Zn3Ir2Ba in P6/mmm by DFT (r2SCAN) → density 10.46 g cm⁻³, cohesive energy Ec 3.67 eV/atom, DOS at EF 0.33 per eV per atom
Ti3Mn3MgCuO12 in P1 by DFT (r2SCAN) → density 4.73 g cm⁻³, signed distance to the hull of all other phases (positive above) 57 meV per atom
InTlCl2 in P2_1 by r2SCAN+rVV10 → density 5.43 g cm⁻³, cohesive energy Ec 3.00 eV/atom
Cr5CsTe4S4 in C2/m by DFT (PBE) → density 5.22 g cm⁻³, signed distance to the hull of all other phases (positive above) 14 meV per atom, cohesive energy Ec 3.65 eV/atom
U5BC2 in R-3m by DFT (r2SCAN) → density 16.59 g cm⁻³, signed distance to the hull of all other phases (positive above) 81 meV per atom, cohesive energy Ec 6.31 eV/atom, DOS at EF 1.84 per eV per atom
Ni8O9 in P-1 by r2SCAN+U → density 6.35 g cm⁻³, DOS at EF 0.344 per eV per atom
AuLaSb2 in P4/nmm by DFT (PBE) → density 9.04 g cm⁻³, signed distance to the hull of all other phases (positive above) 27 meV per atom, cohesive energy Ec 3.94 eV/atom, DOS at EF 0.40 per eV per atom
Mn12NiCl24F2 in P-3 by r2SCAN+U → density 3.04 g cm⁻³
CaNi2Pt3 in P6/mmm by DFT (r2SCAN) → density 12.54 g cm⁻³, cohesive energy Ec 5.24 eV/atom, DOS at EF 0.581 per eV per atom
CdCr8Ge3Se16 in R3m by DFT (r2SCAN) → density 5.24 g cm⁻³, signed distance to the hull of all other phases (positive above) 50 meV per atom, cohesive energy Ec 3.56 eV/atom, DOS at EF 0.20 per eV per atom
Sn2PtS6 in P-31m by DFT (r2SCAN) → density 4.88 g cm⁻³, cohesive energy Ec 3.84 eV/atom
B33 PdZr by DFT (r2SCAN) → density 8.63 g cm⁻³, signed distance to the hull of all other phases (positive above) -20 meV per atom, cohesive energy Ec 5.58 eV/atom, DOS at EF 0.51 per eV per atom
SmLiSe2 in Fd-3m by DFT (PBE) → density 5.34 g cm⁻³, signed distance to the hull of all other phases (positive above) -16 meV per atom
ClF3 in C2/m by r2SCAN+rVV10 → density 2.74 g cm⁻³, signed distance to the hull of all other phases (positive above) 5 meV per atom, cohesive energy Ec 1.72 eV/atom; vs lab value: ClF3 (solid, Pnma): density = 2.53 g/cm³ (153 K)
Mo3Ni2O8 in P6_3mc by r2SCAN+U → density 6.23 g cm⁻³, signed distance to the hull of all other phases (positive above) 127 meV per atom
C14 ScMn2 in P63/mmc by DFT (PBE) → density 6.12 g cm⁻³, signed distance to the hull of all other phases (positive above) -79 meV per atom, cohesive energy Ec 4.11 eV/atom, DOS at EF 0.98 per eV per atom